First-principles data

formula, space group, system, theory, electron affinity [eV]
K4CdCl6, R-3c, "(10-11) surface, terminated by K over Cl, from the bulk band edges", DFT-HSE06, 1.69